Simulation summary

We ran r2SCAN meta-GGA on an O atom (bonded to 1 In, 1 Ga and 1 Zn; 3.02 Å from the defect) at interstitial H (charge -1; as H on metal; nearest metals Zn at 1.6 Å, Zn at 2.0 Å, Zn at 2.5 Å, Zn at 2.7 Å and Zn at 3.1 Å) in amorphous In-Ga-Zn-O (In:Ga:Zn = 1:1:4) (remark: such values missed their lab check; a learned potential made the glass; usually not the lowest form at this charge) and found that its ¹⁷O quadrupolar coupling constant C_Q is 5.00 MHz and its electric field gradient asymmetry parameter is 0.81.
When one vanadium atom on an unsupported, defect-free hexagonal bilayer of SiO$_{2}$ (in its adsorbed configuration) is calculated with r²SCAN+rVV10 (remark: this method missed its lab check), the distance from the sheet's mid-plane is 4.37 Å.
When slip by 1/2[1-10] on (111) in ZnS in F-43m (in the shuffle set, with 10×10²⁰ free holes per cm³) is calculated with r2SCAN meta-GGA (remark: not checked against measurements), the unstable stacking energy, atoms relaxed laterally as well as along the fault normal is 834 mJ/m² and the fractional slip displacement at the energy maximum, with lateral as well as normal relaxation is 0.5.
We ran PBE0-D3(BJ)//ωB97X-D3(BJ) on the gas-phase dissociative ionization e⁻ + SiH3(OSiMe3) → SiH3⁺ + OSiMe3 + 2 e⁻ (remark: not checked against measurements) and found that its thermodynamic threshold energy at 0 K is 13.46 eV.
We ran LAK on r²SCAN geometries on an O atom (bonded to 2 Ga and 2 Zn; 3.78 Å from the defect) at interstitial H (charge +1; as a hydroxyl; nearest metals Ga at 2.4 Å, Ga at 2.6 Å, Zn at 2.7 Å, Zn at 2.9 Å and In at 3.2 Å) in low-density amorphous structure of InGaZnO$_{4}$ at 4.75 grams per cubic centimetre (remark: such values missed their lab check; a learned potential made the glass) and found that its ¹⁷O quadrupolar coupling constant C_Q is -2.92 MHz.
We ran r²SCAN+rVV10 on the etch step (*Si)GeH2(OH) → *SiH + GeH(OH)(g) (GeH(OH) leaving) on (111) surface of silicon with every outermost atom terminated by a single hydrogen atom (supercell cross-section 1.15 nm²) (remark: this method missed its lab check on desorption) and found that its energy of reaction to form the isolated products is 1.49 eV and its E$_{des}$ of the gaseous product is 0.38 eV.
We ran r²SCAN+rVV10 on XeF$_{2}$(ads) on bare monoclinic-phase ZrO$_{2}$($\bar{1}$11) (associative (non-dissociative) adsorption at 0.75 nm⁻²) (remark: not checked against measurements; at best metastable, as a reacted form is lower in r2SCAN+rVV10) and found that its adsorption energy E$_{ads}$ (negative = exothermic) is -0.90 eV.
We ran r²SCAN+rVV10 on a stack of MoS2, WS2 and WS2 (bottom to top) in AbA BcB AbA stacking (stacking order: bottom → top, anions: uppercase, in-plane lattices: strained to match) (remark: not checked against measurements) and found that its transferred electron density Δn from layer 1 (lower) to layer 2 (upper) is 0.70 ×10¹² cm⁻² and its transferred electron density Δn from layer 2 (lower) to layer 3 (upper) is -1.61 ×10¹² cm⁻².
We ran PBE0-D3(BJ)//ωB97X-D3(BJ) on the gas-phase dissociative electron attachment e⁻ + Mo(CO)2(PH3) → Mo(CO)(PH3)⁻ (rearranged) + CO (remark: not checked against measurements) and found that its thermodynamic threshold energy at 0 K is 0.53 eV.
When Mn migration by the vacancy mechanism in Ti2N in P42/mnm (on Ti's site, paired with a vacancy of Ti, rich limits set by the pure elements or spontaneous vacancies, ignoring other compounds) is calculated with r2SCAN meta-GGA (remark: this method missed its lab check; diffusion in real samples may be far faster), the activation energy for diffusion including vacancy formation in the titanium-rich limit is 5.92 eV and the activation energy for diffusion including vacancy formation in the nitrogen-rich limit is 3.71 eV.
We ran ωB97M-V//ωB97X-D3(BJ) on gaseous c-C4F7 (name: heptafluorocyclobutyl radical) and found that its C 2p character of the added electron's orbital in the geometry-optimised anion is 63 %, its F 2p character of the added electron's orbital in the geometry-optimised anion is 29 %, its portion of the geometry-optimised anion's extra-electron orbital falling outside the shells occupied in the free atoms is 6 % and its r$_{rms}$ (added-electron orbital, anion at its optimized geometry) is 1.6 Å.
We ran r²SCAN ΔSCF on r²SCAN+rVV10 geometries on a C atom (in C2H5Zn; bonded to 2 H, C and Zn) of the adsorbed product of the step O-H* + ZnEt2 → O-ZnEt* + C2H6 on hydroxylated wurtzite ZnO(0001) (5.6 bridging OH/nm²) (coverage = 0.92/nm2) (remark: not checked against measurements; the slab has an unscreened polarization field; the product may have lower forms) and found that its core-level C 1s binding-energy shift (relative to C bonded to 2 H, C and Zn in gaseous ZnEt2) is -2.28 eV, its initial-state part of the C 1s shift (relative to C bonded to 2 H, C and Zn in gaseous ZnEt2) is -1.07 eV and its final-state (screening) part of the C 1s shift (relative to C bonded to 2 H, C and Zn in gaseous ZnEt2) is -1.21 eV.
When ClF3 adsorbed on amorphous HfO2 with 6.7 OH per nm² (coverage 0.84 per nm², reacted: split into FCl (unbound) and 2 × F (on Hf), 2 Cl-F bonds opened) is calculated with r²SCAN+rVV10 (remark: not checked against measurements; one small patch, and a learned potential made the glass; other products may be lower), the reactive adsorption energy from the gas (negative if exothermic) is -3.24 eV.
When polar orthorhombic (Pca21) HfO$_{2}$ with Y on 6.25% of the cation sites and Ta on 6.25% of the cation sites (fully relaxed Hf$_{28}$Y$_{2}$Ta$_{2}$O$_{64}$ supercell, one special quasi-random structure) is calculated with r²SCAN+rVV10, the density ρ is 10.224 g/cc and the effective phonon frequency of the polar modes is 306 1/cm.
We ran RPBE on interfacial Mn in the Ru(0001)/N-TiN(111) coincidence interface (N-terminated TiN) (solute coverage 1 atom per 1.01 nm², 16:13 coincidence cell, 13.9° rotation, TiN strained 0.3% and 0.3%) (remark: the same calculation in r2SCAN missed its lab check; an idealized interface, with no sites tried inside the TiN) and found that its Rice-Wang ΔW$_{sep}$ per solute, solute retained on the cleaved TiN surface (< 0 embrittling) is -0.14 eV.
When polar orthorhombic ZrO$_{2}$ whose cation sites are 6.25% Al and 3.12% Ge, with 1.56% of the O sites vacant to compensate (0 GPa, Zr$_{29}$Al$_{2}$GeO$_{63}$ quasirandom supercell, single configuration, single domain, 1-axis on the long axis, 3-axis on the polarization vector as defined from cubic fluorite) is calculated with r²SCAN+rVV10 (remark: not checked against measurements; the polar phase is strongly distorted), the C11 is 299 GPa, the C22 is 385 GPa, the C33 is 396 GPa, the C23 is 137 GPa, the C13 is 97 GPa and the C12 is 123 GPa.
We ran LDA on rescaled PBEsol geometries on the step along [01-1] (that of faces tilted towards (111)) on the (211) surface of Mo in Im$\bar{3}$m, cubic (non-reconstructed (855) vicinal slab, 1 ML step height, 11.7 Å terrace width) (remark: rough, as it depends on the slab's thickness; such dipoles came out smaller than the few measured ones) and found that its step dipole per period along the edge (positive values lower the work function) is 0.103 D.
When polar orthorhombic (Pca21) ZrO2 with Ti on 6.25% of the cation sites ((001) film at -1% biaxial strain, one quasi-random Zr30Ti2O64 cell, single domain, axis 1 the long one and 3 along the polarization as counted from fluorite) is calculated with r²SCAN+rVV10 (remark: not checked against measurements), the C11 is 390 GPa, the C22 is 384 GPa, the C33 is 384 GPa, the C23 is 129 GPa, the C13 is 110 GPa and the C12 is 157 GPa.
When Te on C's site in C in Fd-3m (charge +2, no free-carrier scattering) is calculated with r²SCAN + T-matrix and Boltzmann transport (remark: this method missed its lab check on dopants that give free carriers; rough, as it's largely extrapolated to long waves), the phonon heat conductivity for 1 × 10²¹ defects per cubic centimeter at 300 K is 109 W/(m K).
When B in place of one W atom 3.1 Å below the Si-terminated tetragonal WSi2(112) surface (B relaxes off the site) is calculated with RPBE on rescaled rev-vdW-DF2 geometries (remark: the same calculation in rev-vdW-DF2 missed its lab check on pure metals; a host atom moved far off its site; metastable, as the impurity lies lower away from the site), the E$_{form}$(B_W) with respect to BH$_{3}$(g) − 3/2 H$_{2}$(g) and solid W is 2.30 eV and the segregation energy E$_{seg}$ with respect to the same type of site at a depth of 5.1 Å (negative if this site is favoured) is -1.29 eV.
We ran transition-state theory with Eckart tunneling on r²SCAN-D4//ωB97X-D3(BJ) on the gas-phase protolysis Pt(CH3)3Cp + HCOOH → Pt(HCOO)(CH3)2Cp + CH4 (remark: the same calculation in ωB97M-V missed its lab check on rates) and found that its log10 k at 100 °C (high-pressure limit, k in cm³ molecule⁻¹ s⁻¹) is -28.4, its log10 k at 200 °C (high-pressure limit, k in cm³ molecule⁻¹ s⁻¹) is -25.8, its log10 k at 300 °C (high-pressure limit, k in cm³ molecule⁻¹ s⁻¹) is -24.0 and its log10 k at 400 °C (high-pressure limit, k in cm³ molecule⁻¹ s⁻¹) is -22.7.
We ran rev-vdW-DF2//r²SCAN+rVV10 on trisilylamine adsorbed on bare Si0.5Ge0.5(100), with buckled dimers (p(2×2)) (associative (non-dissociative) adsorption at 0.82 nm⁻²) (remark: the same calculation in r2SCAN+rVV10 missed its lab check; one random arrangement of the alloy; at best metastable, as a reacted form is lower in r2SCAN+rVV10) and found that its adsorption energy E$_{ads}$ (negative = exothermic) is -0.85 eV.
We ran PBEsol ΔSCF on r²SCAN+rVV10 geometries on a C atom (bonded to 2 H, C and Ga, and to Ti of the surface) of intact adsorbed GaEt3 on bare C54-TiSi2(001) (coverage 0.64 per nm²) (remark: not checked against measurements; the thin slab distorts; the surface is metastable, as it has a lower form; at best metastable, as a reacted form is lower) and found that its core-level C 1s binding-energy shift (relative to C bonded to 2 H, C and Ga in gaseous GaEt3, after adding the adsorbate-free surface's work function) is -1.57 eV.
When Fe on Al's site at the antiphase boundary on (110) in AlRu in Pm$\bar{3}$m, cubic (displacement vector 1/2[1$\bar{1}$1], after lateral displacement from the ideal structure) is calculated with r2SCAN meta-GGA, the nearest-neighbour distance of Fe at the site closest to the fault plane is 2.54 Å, the nearest-neighbor distance of Fe far from the fault is 2.557 Å and the relaxation volume far from the fault is -1.0 Å^3.